When Co(CO)4* → Co(CO)3* + CO* on the (110) face of CoAl, Al/Co-terminated, with 4.4 H nm⁻² preadsorbed (simulation cell of 0.91 nm² in the surface plane) is calculated with harmonic transition-state theory on RPBE//rev-vdW-DF2 (remark: it may split as it lands; may be too fast, as any rise to the separated fragments isn't counted), the log10(kf/s⁻¹) at 200 °C is 12.4, the log10(kf/s⁻¹) at 300 °C is 12.5 and the log10(kf/s⁻¹) at 400 °C is 12.5. When Ge–Si bond cleavage in Ge(SiH3)3-SiH3 (a cluster model of SiGe) by aqueous F⁻ in the presence of NH4⁺ (3 extra explicit H2O, [preassociated etchant] = 1 M, direct route, no adduct) is calculated with ωB97M-V/C-PCM//B3LYP-D4 (remark: this method missed its lab check), the ΔG(separated reactants → reactant complex) at 25 °C is 42.4 kJ mol⁻¹, the Gibbs energy of the first transition state relative to the separated reactants (Ge-F forms, Ge-O forms and Ge-Si breaks, 25 °C) is 196.7 kJ/mol, the relative free energy of the post-cleavage intermediate carrying a new group on its center (25 °C, sum of isolated reactants set to zero) is 185.9 kJ mol⁻¹, the Gibbs energy ΔG of transition state 2 (transfer of hydrogen) relative to the infinitely separated reactants at 25 °C is 196.8 kJ mol⁻¹ and the free energy of the product complex with respect to the isolated reactants at 25 °C is 71.1 kJ mol⁻¹. When an N-vacancy center plus extra O in the near-interface region of the Si3N4/Si(001) structure (in the amorphous Si3N4, 0.3 Å away from interface 1) is calculated with HISS (remark: one site in one model; one charge is only metastable; the defect moves or rebonds away from this site; includes a wider rearrangement of the stack; the same calculation in HSE06 missed its lab check), the trap energy ET − EV for the 0/-1 transition, referenced to the Si valence band is 2.62 eV. When the gas-phase dissociation CoCp(CO)(NMe3) → Co(CO)(NMe3) + Cp is calculated with ωB97M-V//ωB97X-D3(BJ) (remark: not checked against measurements; a ground state's spin is unsure), the D_0 is 2.96 eV. We ran DFT-r2SCAN on a near-interface V_O plus H for SiO2 on Si(001) (interface model 3) (0.3 Å on the silicon side of interface no. 1) (remark: one site in one model; not checked against measurements) and found that its binding energy referenced to interstitial hydrogen 8.3 Å inside the silicon (positive when bound, Fermi level at the silicon valence band edge) is 1.12 eV, its energy required to move the bound H to an interstitial site 8.3 Å into the Si when the Fermi level lies at mid-gap of Si is 1.12 eV and its binding energy relative to interstitial H at a depth of 8.3 Å in the Si (positive if bound) with the Fermi level at the Si conduction band minimum is 1.14 eV. We ran PBEsol ΔSCF on HSE06 geometries on an O atom (bonded to 2 Si at 1.62 to 1.69 Å with an angle of 141°; 3.4 Å from the defect's centre; 1.0 Å into the amorphous SiO2 from the Si0.5Ge0.5/SiO2 interface at the channel's upper face) at a Si dangling bond (backed by two Si and one Ge) (charge -1; 0.2 Å into the Si0.5Ge0.5 from the Si0.5Ge0.5/SiO2 interface at the channel's upper face) in a stack of HfO2/SiO2 gate stack on Si0.5Ge0.5(001) biaxially strained to Si (remark: atoms' shifts narrowly missed their lab check; one small model of the interface; the alloy is an ordered stand-in) and found that its O 1s core-level shift relative to the mean binding energy inside the defect-free amorphous SiO2 on the channel's upper face is -1.13 eV, its initial-state part of the O 1s CLS referenced to the defect-free amorphous SiO2 mean line on the channel's upper face is -0.35 eV and its final-state contribution to the O 1s core-level shift, referenced to the mean line in the defect-free amorphous SiO2 on the channel's upper face is -0.78 eV. We ran r2SCAN+rVV10 on the etch step (*O)SiF3 + HCl(g) → *OH + SiClF3(g) (HCl breaking the last Si-O back bond; once the site has reacted with 3 HF) on bare α-quartz SiO2(0001), closed by siloxane bridges (1.44 nm² cell) (remark: not checked against measurements) and found that its binding energy of the reactant to the surface (negative if bound) is -0.23 eV, its ΣE(isolated products) − ΣE(isolated reactants) is 0.34 eV, its reaction energy E_rxn (separated reactants to separated products, best of the sites sampled) is 0.27 eV, its energy of the adsorbed products relative to the separated reactants is 0.00 eV and its desorption energy E_des of the volatile product is 0.35 eV. We ran RPBE//rev-vdW-DF2 on the reaction HCHO* → CH2* + O* on Ir(111) precovered with 1.9 (EtCp) per nm² (1.61 nm² cell) (remark: not checked against measurements; an adsorbed state may be short-lived) and found that its ΔE of reaction with adsorbates at infinite separation is -0.23 eV. When the reaction ZrF4(NH3)(g) → ZrF4(g) + NH3(g) is calculated with CCSD(T)//ωB97X-D3(BJ) (remark: not checked against measurements), the D_0 is 0.97 eV. When the SiH4* + Br* → SiH3* + HBr* step on Sc/Si-terminated ScSi(010) in the c < a < b axis setting is calculated with harmonic transition-state theory on rev-vdW-DF2 (remark: this method missed its lab check on barriers), the log10 of the site-normalized forward rate constant in s⁻¹ at unit coverages, 200 °C is -11.5, the log10 of the site-normalized forward rate constant in s⁻¹ at unit coverages, 300 °C is -7.2, the log10 of the site-normalized forward rate constant in s⁻¹ at unit coverages, 400 °C is -4.2 and the log10 of the reverse reaction rate per site in s⁻¹ at unit coverages and 300 °C is 12.1. We ran RPBE on diffusion of the pair of substitutional Al and a vacancy on Ti sites along the (011) twin boundary in C54 TiSi2 (with a the shortest axis and c the longest) (remark: not checked against measurements; a path might leave an antisite behind) and found that its migration energy barrier in the [100] direction is 3.73 eV, its lowest-direction migration energy relative to bulk is -1.01 eV and its migration barrier in the easiest direction minus the bulk's, plus the segregation energy is -1.90 eV. We ran r2SCAN+rVV10 on a 6-cation-layer (10-11) free-standing slab of La2O3 in the hexagonal P-3m1 phase (3.9 × 3.9 × 6.1 Å cell setting, 2×1 lateral supercell, uptake of 3 H2O per 55 Å² of each surface) (remark: not checked against measurements) and found that its average nearest-neighbour bond length in cation plane 1 counted inwards from the surface (mean of upper and lower faces) is 2.459 Å, its average nearest-neighbour bond length in cation plane 2 counted inwards from the surface (mean of upper and lower faces) is 2.442 Å and its average nearest-neighbour bond length in cation plane 3 counted inwards from the surface (mean of upper and lower faces) is 2.449 Å.